* tetragonal Zr₂TiNi in P4/mmm, #123: PET-OMat-S (machine-learned potential) second-order elastic constant C44 53.33 GPa, Poisson's ratio (Voigt–Reuss–Hill average) 0.352, longitudinal acoustic velocity (polycrystalline average) 4.934 km s⁻¹, transverse elastic wave velocity in the polycrystal 2.357 km s⁻¹, ΘD (elastic) 300.2 K
* tetragonal La₂CuO₂ in I4/mmm, #139: SevenNet-l3i5 (machine-learned potential) second-order elastic constant C44 7.66 GPa, Poisson's ratio (Voigt–Reuss–Hill average) 0.365